Calculated properties

The (110) face of thortveitite-type indium germanate [No. 12] (d_slab = 5.3 Å) was studied in optB86b-vdW (remark: doubtful: it includes the strain energy of another functional's geometry), where its γ_surf equals 1.11 J/m^2.

Within DFT (PBEsol), RuScB [No. 157] is found to have a DOS within ~0.4 eV of EF of 0.621 states/eV per atom.

Within DFT (PBEsol), SnZrSi2O8 [No. 71] (remark: doubtful: it includes the strain energy of another functional's geometry) is found to have a ΔEf of -2.53 eV/atom.

Within DFT (PBEsol), the (0001) surface of 4H-Ge [P63/mmc] (19.7 Å film, hydrogen-capped) is found to have a valence band maximum below the vacuum level of 4.23 eV.

Nb3Te4 [No. 176] was studied in DFT (r2SCAN), where its calculated E_gap equals 0.00 eV. Experiment gives it a band gap of 0 eV (Nb3Te4 type, a metal, no gap).

Within AM05, Hf substituting for Ti in TiWSi4 [F222] (1 in 6) is found to have a DOS within ~0.4 eV of EF of 0.342 states/eV per atom.

The (100) face of TiZrGe2Si2 [No. 5] (d_slab = 6.5 Å) was studied in DFT (LDA), where its work function Φ equals 4.12 eV.

A phosphorus dopant on a selenium site in VMoS3Se [No. 156] (1 of 4 replaced) was studied in PBE+D3(BJ), where its DOS within ~0.4 eV of EF equals 0.465 states/eV per atom, its DOS spin polarization near EF equals -21.26 % and its maximum atom-resolved spin moment equals 0.704 μ_B.